DFT results

Cr2InAs3 (P1) by r²SCAN+rVV10 (remark: the magnetic order is undecided) → magnetic moment per atom 0.00 μB/atom